Simulation summary

Fr2Li2P2Se6 (C2/m) by r²SCAN+rVV10 -> average QTAIM charge of Fr 0.81 e, average QTAIM charge of Li 0.88 e, average QTAIM charge of P 0.41 e, average QTAIM charge of Se -0.70 e
Ni2PtZn2 (C2/m) by DFT (r2SCAN) -> average QTAIM charge of Ni 0.01 e, average QTAIM charge of Pt -0.87 e, average QTAIM charge of Zn 0.42 e
Cs4CoO4 (I-42m) by r²SCAN+U+rVV10 -> average QTAIM charge of Cs 0.81 e, average QTAIM charge of Co 1.63 e, average QTAIM charge of O -1.22 e
Ti2In5 (P4/mbm) by DFT (r2SCAN) -> average QTAIM charge of Ti 1.03 e, average QTAIM charge of In -0.41 e
orthorhombic NbPtB (Cmcm, No. 63) by DFT (r2SCAN) -> average QTAIM charge of Nb 1.53 e, average QTAIM charge of Pt -0.78 e, average QTAIM charge of B -0.75 e
monoclinic V<sub>2</sub>CrAs<sub>4</sub> (C2/m, No. 12) by DFT (r2SCAN) -> average QTAIM charge of V 1.16 e, average QTAIM charge of Cr 0.94 e, average QTAIM charge of As -0.82 e
ErGa6 (P4/nbm) by DFT (r2SCAN) -> average QTAIM charge of Er 1.52 e, average QTAIM charge of Ga -0.25 e
tetragonal Ca<sub>2</sub>LaGaN (P4/mmm, No. 123) by DFT (r2SCAN) -> average QTAIM charge of Ca 1.33 e, average QTAIM charge of La 1.40 e, average QTAIM charge of Ga -2.09 e, average QTAIM charge of N -1.97 e